Crystal	Space group	Functional	Remark	Result	measured
alpha-gallium sesquioxide	R-3c, #167	HSE06	or more	minimum same-k energy spacing from the lowest conduction band to the next near the conduction band minimum in HSE06 3 eV	-
cubic germanium(II) sulfide	Fm-3m, #225	r2SCAN+rVV10	-	ρ 4.49 g/cc; cohesion energy 3.75 eV/atom; total density of states (TDOS) at EF 0.003 per eV per atom	GeS (Pnma): cohesive energy 715 kJ/mol (heats of formation); GeS (amorphous): density 3.31 g/cm³ (red-brown form, specific gravity)